Q: What does DFT (r2SCAN) give for a (101)-oriented surface of tetragonal VMo$_4$Ge$_3$ (space group I4/mcm) (6.5 Å thick film)?
A: The WF is 4.31 eV.

Q: What does PET-MAD-S 1.6 (machine-learned potential) give for a neutral In-on-Pd antisite (site 2 of 2) in Pd4AuIn3 (space group P4/mmm) (32-atom cell, from the pure elements)?
A: The defect formation enthalpy ΔH$_f$ is 1.26 eV.

Q: What does DFT-PBEsol give for a (100)-oriented surface of tetragonal Hf$_6$FeNi (space group I4/mmm) (6.7 Å thick film)?
A: The WF is 3.93 eV.

Task: estimate the DFT-PBEsol result for a (100)-oriented surface of orthorhombic FrRb$_4$H$_5$ (space group Immm) (8.5 Å thick film).
Answer: surface formation energy 0.25 J/m2

Task: estimate the r2SCAN+rVV10 result for cubic Fe$_{13}$Ge$_3$ (space group Pm-3m).
Answer: density of states within about 0.4 eV of the Fermi energy 0.642 states/eV per atom, spin polarization near E$_F$ -43.90 % and maximum spin magnetic moment on a single atom 2.862 Bohr magnetons

Q: What does hybrid DFT (HSE06) give for monoclinic TaNbO$_5$ (space group Cm)?
A: The mean atomic volume is 17.8 Å^3/atom.

Q: What does AM05 give for cubic TiMnRhCo (space group F-43m)?
A: The magnetic moment per atom is 1.20 μB per atom.

Task: estimate the r2SCAN+SOC result for a neutral Mg vacancy defect ($\mathrm{Vac_{Mg}}$) (next to 2 In and 10 Mg) in monoclinic Mg$_7$In (space group C2/m) (32-atom supercell).
Answer: density of states within about 0.4 eV of the Fermi energy 0.389 states/eV per atom

Q: What does DFT (r2SCAN) give for a (100)-oriented surface of orthorhombic La$_2$SnSe$_5$ (space group Pbam) (12.1 Å thick film)?
A: The density of states within about 0.2 eV of the Fermi energy is 0.105 states/eV per atom.

Task: estimate the DFT (r2SCAN) result for an Al dopant on a Ga site ($\mathrm{Al_{Ga}}$) in monoclinic La$_3$Ni$_4$Ga$_2$ (space group C2/m) (1 in every 6 substituted).
Answer: ΔE$_{sub}$ 0.13 eV

Q: What does DFT-PBEsol give for a (110)-oriented surface of cubic Ti$_2$MoCu (space group Fm-3m) (4.3 Å thick film)?
A: The surface formation energy is 2.24 J/m2.

Task: estimate the DFT-PBEsol result for a neutral Co vacancy defect ($\mathrm{Vac_{Co}}$) in rhombohedral Hf$_2$CoNiSi$_2$ (space group R3m) (24-atom supercell).
Answer: density of states within about 0.4 eV of the Fermi energy 0.756 states/eV per atom, total spin magnetic moment of the cell 0.000 Bohr magnetons and maximum spin magnetic moment on a single atom 0.000 Bohr magnetons

Task: estimate the hybrid DFT (HSE06) result for Li2PdZnO4 (space group P2/m).
Answer: calculated band gap 1.86 eV

Q: What does r2SCAN+rVV10 give for a Ni dopant on an In site ($\mathrm{Ni_{In}}$) in cubic InN (space group F-43m) (1 in every 16 substituted)?
A: The calculated highest occupied to lowest unoccupied eigenvalue gap is 0.000 eV.

Q: What does MS0 give for a Cu dopant on a Pt site ($\mathrm{Cu_{Pt}}$) in cubic LaPt$_4$Ag (space group F-43m) (1 in every 16 substituted) (remark: doubtful: it includes the strain energy of another functional's geometry)?
A: The ΔE$_{sub}$ is 0.61 eV.

Q: What does HLE16 give for Mg4CdTe5 (space group R3m)?
A: The average ε$_∞$ is 4.639, the orientationally averaged refractive index in the long-wavelength limit is 2.154 and the birefringence (n$_e$ − n$_o$) is -0.014.

Task: estimate the DFT (r2SCAN) result for a (101) film of Sr$_6$Sb$_3$O$_2$ (thickness ≈ 15 Å, indices referred to the ordered cell, N substituted for the outermost O).
Answer: WF 3.38 eV

Q: What does hybrid DFT (HSE06) give for a (110)-oriented surface of tetragonal Co$_2$Pd$_2$Ni (space group I4mm) (7.4 Å thick film)?
A: The density of states within about 0.2 eV of the Fermi energy is 0.181 states/eV per atom, the spin polarization near E$_F$ is -6.72 % and the maximum spin magnetic moment on a single atom is 2.323 Bohr magnetons.

Task: estimate the N12-SX result for the (11-20) surface of MgBe2Zn2S5 (space group R3m) (3.7 Å film).
Answer: calculated minimum vertical band gap 4.500 eV

Q: What does hybrid DFT (HSE06) give for the (101) surface of Au2Sn (space group I4/mmm) (17.0 Å film)?
A: The density of states within about 0.2 eV of the Fermi energy is 0.289 states/eV per atom.

Task: estimate the DFT (r2SCAN) result for orthorhombic GaAl$_7$Sb$_4$As$_4$ (space group Pmm2).
Answer: mean atomic volume 26.0 Å^3/atom

Q: What does DFT (LDA) give for monoclinic YMoN$_3$ (space group P2$_1$/m)?
A: The calculated minimum vertical band gap is 1.270 eV.

Task: estimate the DFT-PBEsol result for PdNiCu4 (space group P4/mmm).
Answer: density of states within about 0.2 eV of the Fermi energy 0.482 states/eV per atom, modulus of rigidity (Hill average) 53.68 GPa, VRH Young's modulus 146.7 GPa, second-order elastic constant C$_{11}$ 255.2 GPa, second-order elastic constant C$_{12}$ 124.3 GPa and second-order elastic constant C$_{13}$ 176.2 GPa

Q: What does hybrid DFT (HSE06) give for a (001) film of Y$_2$PtSi (with a thickness of about 7 Å, orientation given in the ordered crystal's own axes) (remark: doubtful)?
A: The density of states within about 0.2 eV of the Fermi energy is 0.236 states/eV per atom.